{"compound": "HfMnIrRh", "space_group": "F-43m", "system": "neutral Mn-on-Rh antisite, 32-atom cell, from the pure elements", "method": "SevenNet-0 (machine-learned potential)", "E_f [eV]": 0.95}
{"compound": "TiSnSSe3", "system": "neutral Sn antisite on the Se site (Sn_Se) (site 4 of 6) in a sheet, 36-atom cell, from the pure elements", "method": "SevenNet-l3i5 (machine-learned potential)", "E_f [eV]": 0.67}
{"compound": "Sr2PtNi3Ge4", "space_group": "No. 115", "system": "neutral vacancy on the Ge sublattice (V_Ge) (site 1 of 3), 30-atom cell, from the pure elements", "method": "MACE-MPA-0 (machine-learned potential)", "E_f [eV]": 1.64}
{"compound": "Ta4IrC2", "space_group": "No. 11", "system": "neutral vacancy on the Ta sublattice (V_Ta) (15-fold site), 28-atom cell, from the pure elements", "method": "r2SCAN meta-GGA", "E_f [eV]": 3.72}
{"compound": "In3Al3P4Sb2", "space_group": "P1", "system": "neutral In-on-Sb antisite (next to 1 Al and 3 In), 24-atom cell, from the pure elements", "method": "GGA-PBEsol", "E_f [eV]": 1.47}
{"compound": "RbMgAuTe2", "space_group": "C2/m", "system": "neutral Rb vacancy, 30-atom cell, from the pure elements", "method": "GGA-PBEsol", "E_f [eV]": 2.69}
{"compound": "Ba3YSb3", "space_group": "No. 15", "system": "neutral vacancy on the Sb sublattice (V_Sb) (next to 2 Y), 28-atom cell, from the pure elements", "method": "r2SCAN meta-GGA", "E_f [eV]": 3.90}
{"compound": "MnFe2PtNi2", "space_group": "No. 99", "system": "neutral Fe antisite on the Mn site (Fe_Mn), 54-atom cell, from the pure elements", "method": "GGA-PBEsol", "remark": "not the ground state", "E_f [eV]": -0.14}
{"compound": "Au4In3Sn2Sb", "space_group": "No. 156", "system": "neutral Sn antisite on the Au site (Sn_Au) (next to 1 Au, 1 In and 6 Sn), 30-atom cell, from the pure elements", "method": "r²SCAN-L", "remark": "doubtful: it includes the strain energy of another functional's geometry", "E_f [eV]": 0.97}
{"compound": "ordered W0.25Mo0.75STe", "space_group": "No. 25", "system": "neutral vacancy on the Te sublattice (V_Te) (next to 2 Mo and 1 W), 24-atom cell, from the pure elements", "method": "vdW-DF2", "remark": "doubtful: it includes the strain energy of another functional's geometry", "E_f [eV]": 1.30}
{"compound": "Y2Ir4RhB4", "space_group": "No. 69", "system": "neutral vacancy on the Ir sublattice (V_Ir) (site 2 of 2), 33-atom cell, from the pure elements", "method": "HSE06 hybrid DFT", "remark": "doubtful: it includes the strain energy of another functional's geometry", "E_f [eV]": 3.31}
{"compound": "VRu3Si2", "space_group": "No. 123", "system": "neutral Ru antisite on the Si site (Ru_Si), 24-atom cell, from the pure elements", "method": "r²SCAN+rVV10", "remark": "doubtful: it includes the strain energy of another functional's geometry", "E_f [eV]": 2.67}
{"compound": "Co2Al3Si", "space_group": "No. 227", "system": "neutral Al antisite on the Si site (Al_Si), 24-atom cell, from the pure elements", "method": "r2SCAN meta-GGA", "E_f [eV]": 0.13}
{"compound": "Zr4InSiC2", "space_group": "No. 187", "system": "neutral interstitial C (C_i), 32-atom cell, from the pure elements", "method": "MACE-MPA-0 (machine-learned potential)", "E_f [eV]": 0.73}
{"compound": "ZrPtIn5", "space_group": "P4/mmm", "system": "neutral C interstitial, 28-atom cell, from the pure elements", "method": "r²SCAN+SOC", "remark": "doubtful: it includes the strain energy of another functional's geometry", "E_f [eV]": 2.69}
{"compound": "TaMo3", "space_group": "No. 123", "system": "neutral vacancy on the Mo sublattice (V_Mo) (site 1 of 4), 32-atom cell, Ta-rich", "method": "GGA-PBEsol", "E_f [eV]": 3.39}
{"compound": "Hf3Ta4NbC8", "space_group": "No. 10", "system": "neutral vacancy on the C sublattice (V_C) (next to 3 Hf and 3 Ta), 32-atom cell, from the pure elements", "method": "BEEF-vdW", "remark": "doubtful: it includes the strain energy of another functional's geometry", "E_f [eV]": 1.23}
{"compound": "Pb7Se4Te3", "space_group": "Immm", "system": "neutral Te interstitial, 28-atom cell, from the pure elements", "method": "r²SCAN+rVV10+SOC", "remark": "doubtful: it includes the strain energy of another functional's geometry", "E_f [eV]": 1.74}
{"compound": "TaNb4Si3", "space_group": "No. 15", "system": "neutral Nb antisite on the Ta site (Nb_Ta), 32-atom cell, from the pure elements", "method": "vdW-DF-cx", "remark": "doubtful: it includes the strain energy of another functional's geometry", "E_f [eV]": -0.10}
{"compound": "Sr3Zn8Ga3", "space_group": "No. 2", "system": "neutral vacancy on the Zn sublattice (V_Zn) (8-fold site), 28-atom cell, from the pure elements", "method": "PET-MAD-S 1.6 (machine-learned potential)", "remark": "doubtful: a label or description may not fit the structure that was computed", "E_f [eV]": 0.94}
{"compound": "Tl2SeCl2Br4", "space_group": "I4/m", "system": "neutral Se vacancy, 36-atom cell, from the pure elements", "method": "WC", "remark": "doubtful: the cell's symmetry or starting geometry may have kept it from a lower structure", "E_f [eV]": 3.33}
{"compound": "Nb2VWC3", "space_group": "No. 160", "system": "neutral Nb antisite on the W site (Nb_W), 28-atom cell, from the pure elements", "method": "GGA-PBEsol", "E_f [eV]": -1.61}
{"compound": "YMn2Ga2C", "space_group": "P4/mmm", "system": "neutral Y interstitial, 24-atom cell, from the pure elements", "method": "r2SCAN meta-GGA", "E_f [eV]": 6.06}
{"compound": "ordered In0.5Al0.5P0.75As0.25", "space_group": "No. 156", "system": "neutral vacancy on the In sublattice (V_In) (site 2 of 2), 32-atom cell, from the pure elements", "method": "HSE06 hybrid DFT", "remark": "doubtful: it includes the strain energy of another functional's geometry", "E_f [eV]": 4.78}
{"compound": "W3VS6Se2", "space_group": "Imm2", "system": "neutral S-on-Se antisite, 24-atom cell, from the pure elements", "method": "PET-OMAD-S (machine-learned potential)", "remark": "doubtful: it includes the strain energy of another functional's geometry", "E_f [eV]": -0.44}
{"compound": "Ca2Pt2GaSn3", "space_group": "No. 8", "system": "neutral Ca antisite on the Pt site (Ca_Pt) (next to 3 Ca, 2 Ga and 4 Sn), 32-atom cell, from the pure elements", "method": "r2SCAN meta-GGA", "remark": "doubtful", "E_f [eV]": 3.01}
{"compound": "VCoPt14", "space_group": "No. 123", "system": "neutral vacancy on the Pt sublattice (v_Pt) (site 2 of 5), 32-atom cell, from the pure elements", "method": "BEEF-vdW", "remark": "doubtful: it includes the strain energy of another functional's geometry", "E_f [eV]": 0.64}
{"compound": "CoPt4Ni3Si4", "space_group": "Pm", "system": "neutral Si vacancy (next to 2 Co, 4 Ni and 3 Pt), 24-atom cell, from the pure elements", "method": "optB88-vdW", "remark": "doubtful: it includes the strain energy of another functional's geometry", "E_f [eV]": 2.20}
{"compound": "Al7P4As2Sb", "space_group": "R3m", "system": "neutral As-on-Al antisite (site 7 of 7), 56-atom cell, from the pure elements", "method": "AM05", "remark": "doubtful: it includes the strain energy of another functional's geometry", "E_f [eV]": 2.17}
{"compound": "Pd2Te3", "space_group": "No. 166", "system": "neutral interstitial Pd (Pd_i), 35-atom cell, Pd-rich", "method": "mBEEF", "remark": "doubtful: it includes the strain energy of another functional's geometry", "E_f [eV]": -0.83}
{"compound": "La6SnO12", "space_group": "No. 148", "system": "neutral vacancy on the O sublattice (V_O) (next to 1 Sn), 38-atom cell, from the pure elements", "method": "N12", "remark": "doubtful: it includes the strain energy of another functional's geometry", "E_f [eV]": -0.55}
{"compound": "Au8Ga2Sb", "space_group": "No. 2", "system": "neutral Ga antisite on the Au site (Ga_Au) (8-fold site), 33-atom cell, from the pure elements", "method": "PET-MAD-S 1.6 (machine-learned potential)", "E_f [eV]": 0.06}